Computed values

DFT-LDA gives Zr substituting for Sc (next to 1 Co and 7 Ir) in Sc3Ir2Co (P-3m1) (16.7% Zr) (remark: doubtful: the average over energy may be far from the value at the Fermi level itself, and can even change the other way) a spin polarization P close to the Fermi level of 5.36 %.
GGA-PBEsol gives an aluminum substitutional on indium (Al$_\text{In}$) in B1 InP (1 out of 16) a density of states N(E) averaged over approximately E$_F$ ± 0.4 eV of 0.499 states/eV per atom.
DD-r²SCANH gives B3 MgSe a calculated widest gap in the density of states around E$_F$ of 4.637 eV and a calculated energy of the lowest unoccupied state relative to the highest occupied state of 4.637 eV. Experiment gives it a band gap of 4.05 eV (zinc blende, 300 K).
r²SCAN+SOC gives Na substituting for Ca in Ca3AlO (Pm-3m) (1 in 24) (remark: doubtful) a substitutional energy of 1.21 eV.
GGA-PBEsol predicts that Mn(0001) (P6$_3$/mmc) (t$_{film}$ = 5.9 Å) has a density of states N(E) averaged over approximately E$_F$ ± 0.2 eV of 1.835 states/eV per atom.
r²SCAN gives an indium substitutional on gallium (In$_\text{Ga}$) (site 1 of 2) in Ga$_3$AlSb$_4$ (gallium aluminum antimonide) (P$\bar{4}$m2) (1 out of 12) a substitutional energy of 0.10 eV.
r²SCAN gives Zr4Ta2NiGe2 (Amm2) a mean interatomic distance between tantalum and its 2 nearest neighbouring atoms of 2.812 Å.
SOGGA predicts that the (110) surface of TiWMoAl (F-43m) (6.6 Å film) has a density of states N(E) averaged over approximately E$_F$ ± 0.2 eV of 0.902 states/eV per atom.
MACE-MPA-0 (machine-learned potential) gives Ba$_2$OHI (C2/m) a VRH shear modulus G of 14.68 GPa, a Young's modulus (Voigt–Reuss–Hill average) of 37.22 GPa, a ν$_H$ of 0.267, a longitudinal wave velocity of the polycrystalline aggregate of 3.150 km/s, a polycrystalline transverse sound velocity of 1.776 km/s and a θ$_D$ from the mean sound velocity of 189.6 K.
r²SCAN+D3(BJ) gives a sheet of ReSTe (P-1) (2 layers) a calculated smallest valence-to-conduction band gap at the same k-point of 1.034 eV.
GGA-PBEsol predicts that PtI3 (C2/c) has a calculated band gap E$_g$ of 0.27 eV.
r²SCAN+SOC predicts that the (001) surface of LaRhGe (C2/m) (20.7 Å film) has a WF of 2.55 eV.
r²SCAN predicts that a chlorine substitutional on oxygen (Cl$_\text{O}$) (site 2 of 3) in La$_2$WO$_6$ (lanthanum tungsten oxide) (P2$_1$/c) (Cl doping level: 4.17%) (remark: doubtful: differences from other cells or methods may come from unequal k-meshes, smearings or other settings) has a largest local spin magnetic moment μ$_{spin}$ of 0.396 μ_B.
HSE gives a manganese substitutional on silicon (Mn$_\text{Si}$) in Bi$_2$Si$_3$O$_9$ (P6$_3$/m) (1 out of 6) an a-axis length of 6.889 Å, a unit-cell parameter c of 9.599 Å, an average distance from the dopant site to its 4 nearest neighbors of 1.764 Å and a ΔV$_{atom}$/V$_{atom}$ of 0.454 %.
GGA-PBEsol gives a neutral vacant nickel site (Va$_\text{Ni}$) in TiNiSi$_4$ (titanium nickel silicide) (C2/m) (36 atoms/cell) a density of states N(E) averaged over approximately E$_F$ ± 0.4 eV of 0.383 states/eV per atom.
GGA-PBEsol gives Mn6Si3Ge (R3m) an E$_f$ of -0.26 eV/atom.